Computed values

With r²SCAN, we obtain for Mg₂PdZn₂ [C2/c] a real permittivity ε′ at 633 nm of -15 and an imaginary permittivity ε″ at 633 nm of 12.
With r²SCAN, we obtain for Zr₅In₃Se [P6₃/mcm] an ε2^inter(3 eV) of 12 and an ε2^inter(5 eV) of 9.8.